Computed values

Task: estimate the SevenNet-l3i5+D3(BJ) (machine-learned potential) result for Ba3Sr3TiO8 (C2/m) (remark: doubtful: the cell and its end members may not have kept one structure).
Answer: alloy formation enthalpy from the Fm-3m parent compounds Sr₆TiO₈ and Ba₆TiO₈ 36.01 meV atom⁻¹

Task: estimate the PBEsol result for Ba₂Sr₄TiO₈ (I4/mmm, tetragonal) (remark: doubtful: the cell and its end members may not have kept one structure).
Answer: alloy formation enthalpy from the Fm-3m parent compounds Sr₆TiO₈ and Ba₆TiO₈ 28.80 meV atom⁻¹